{"formula": "Y₂PtGe", "sg": "P2₁/m", "case": "(112̄) face", "xc": "GGA-PBEsol", "E_surf [J/m²]": 1.2}
{"formula": "Zn₂SnSiP₄", "sg": "I4̄", "case": "antisite Sn on the Si sublattice (Sn_Si)", "xc": "the study of a defect (r²SCAN, against HSE06's band edges)", "ΔEf of the defect at midgap under optimal growth conditions for its formation [eV]": 0.15, "mid-gap defect formation energy minimised over sites and allowed chemical potentials [eV]": 0.15}
{"formula": "Sr2CoTeO6", "sg": "P21/c", "case": "neutral O vacancy", "xc": "r²SCAN+U", "change in total cell magnetization due to one vacancy [μB]": 0.00}
{"formula": "Nb₆Cr₇", "sg": "R3̄m", "case": "(011̄2) face", "xc": "r²SCAN", "E_surf [J/m²]": 2.6}
{"formula": "Sn₄TeSe₃", "sg": "Pm", "xc": "r²SCAN+rVV10", "heat of formation [eV per atom]": -0.4}
{"formula": "ScAl₃N₄", "sg": "Amm2", "xc": "r²SCAN+rVV10", "atomic volume [Å^3/atom]": 11}
{"formula": "Na₂Zr₄(NO₄)(PO₄)₅", "sg": "C2", "case": "NSP calculation", "xc": "HSE", "heat of formation [eV per atom]": -2.6}
{"formula": "In4As3S", "sg": "I-42m", "case": "(102) surface", "xc": "r²SCAN+rVV10", "electron work function [eV]": 4.1}
{"formula": "Zn32S31", "sg": "R3m", "case": "no spin", "xc": "r²SCAN", "heat of formation [eV per atom]": -0.9}
{"formula": "Bi₁₁In₂₀RuSe₄₈", "sg": "P1", "xc": "r²SCAN+rVV10", "volumetric mass density [g/cm3]": 6.19, "E_hull (compound itself excluded from the hull) [meV/atom]": 126, "atomization energy per atom [eV per atom]": 3.18, "electronic DOS g(EF) [per eV per atom]": 0.00}
{"formula": "CaHf₂P₃", "sg": "P3̄m1", "xc": "r²SCAN", "theoretical band-gap energy [eV]": 0.0}
{"formula": "post-perovskite magnesium metagermanate", "sg": "Cmcm", "case": "Li atom occupying a Mg lattice site (Li_Mg)", "xc": "the study of a defect (r²SCAN, against HSE06's band edges, with one trapped carrier's self-interaction removed)", "ΔEf of the defect at midgap under optimal growth conditions for its formation [eV]": -0.01, "mid-gap defect formation energy minimised over sites and allowed chemical potentials [eV]": -0.01}
{"formula": "Ba₄MgSi₂N₆", "sg": "Fddd", "xc": "r²SCAN", "theoretical band-gap energy [eV]": 1.9}
{"formula": "Ba₂LuBiO₆", "sg": "R3̄", "xc": "HSE", "theoretical band-gap energy [eV]": 3.4}
{"formula": "BaDy₂MnO₅", "sg": "Pnma", "case": "(011) face", "xc": "r²SCAN+U", "E_surf [J/m²]": 1.1}
{"formula": "SrICl", "sg": "Pnma", "xc": "G0W0 from r²SCAN (with r²SCAN's spin-orbit coupling added)", "theoretical minimum direct band gap (G0W0+SOC) [eV]": 5.91, "theoretical G0W0+SOC direct–fundamental gap difference [eV]": 0.00}
{"formula": "NaCuMnSe₂", "sg": "P3m1", "xc": "HSE", "theoretical band-gap energy [eV]": 1.8}
{"formula": "chalcostibite CuSbS2", "sg": "Pnma", "xc": "the study of doping limits (r²SCAN+rVV10, against HSE06's band edges)", "n-type dopability limit below the conduction-band minimum (CBM) [eV]": 0.628, "VBM-referenced Fermi energy at the hole-doping limit [eV]": -0.26}
{"formula": "ScCuIn₂", "sg": "I4/mmm", "xc": "r²SCAN+rVV10", "K0 [GPa]": 85}
{"formula": "Sc₄In₂O₉", "sg": "P3̄c1", "xc": "an optimally tuned hybrid (PBE-based)", "tuned short-range exact-exchange admixture [%]": 24.3, "spread Ω of the Wannier function used in the optimal tuning [Å²]": 3.08}
{"formula": "WC-type tantalum nitride", "case": "(101̄0) face", "xc": "RPBE", "energy of hydrogen adsorption with the revised Perdew–Burke–Ernzerhof (RPBE) functional [eV]": -1.101}
{"formula": "Li₄MnW₃O₁₂", "sg": "P1", "xc": "r²SCAN+U", "magnetic moment per atom [μB/atom]": 0.0}
{"formula": "red zinc diphosphide", "xc": "HSE", "hole Fermi surface complexity factor (HSE06)": 4.4, "hole mass mh along the lowest-mass direction with the HSE06 hybrid functional [mₑ]": 0.40, "HSE06 hole effective mass along the heaviest direction [mₑ]": 0.82, "HSE06 minimum direct VB1–VB2 splitting near the VBM [eV]": 0.00, "assured HSE06 complexity factor for holes": 4.4, "assured m*_DOS,h (HSE06) [mₑ]": 1.63}
{"formula": "TbAl₄", "sg": "Imma", "case": "(103) face", "xc": "r²SCAN", "electron work function [eV]": 4.2}
{"formula": "LaIr₇", "sg": "Fm3̄m", "case": "(110) face", "xc": "r²SCAN", "DFT-r2SCAN H₂O adsorption energy [eV]": -1.02, "DFT-r2SCAN NH₃ adsorption energy [eV]": -1.03, "ΔEad(H₂O) − ΔEad(NH₃) from DFT with r²SCAN [eV]": 0.012}
{"formula": "Te₂O₃F₂", "sg": "P1̄", "xc": "HSE06+D3", "magnetic moment per atom [μB/atom]": 0.0}
{"formula": "TaRhP", "sg": "Pnma", "xc": "r²SCAN+rVV10", "volumetric mass density [g/cm3]": 12.48, "E_hull (compound itself excluded from the hull) [meV/atom]": 23, "atomization energy per atom [eV per atom]": 6.78, "electronic DOS g(EF) [per eV per atom]": 0.56}
{"formula": "Mg₇Zn₁₆SnS₂₄", "sg": "Pm", "case": "(111̄) face", "xc": "r²SCAN", "E_surf [J/m²]": 0.4}
{"formula": "ThRhSb", "sg": "F4̄3m", "xc": "r²SCAN", "ε_elec from r2SCAN": 17.99}
{"formula": "silicon monoselenide", "sg": "Pnma", "xc": "vdW-DF3-opt2", "volumetric mass density [g/cm3]": 4.17, "E_hull (compound itself excluded from the hull) [meV/atom]": 140, "electronic DOS g(EF) [per eV per atom]": 0.03}
{"formula": "Sr₃Ge₂B₆O₁₆", "sg": "P1̄", "xc": "HSE", "theoretical band-gap energy [eV]": 6.6}
{"formula": "cadmium indium sulfide", "sg": "Fd3̄m", "case": "(311) face", "xc": "r²SCAN+rVV10", "remark": "may be polar", "E_surf [J/m²]": 0.8}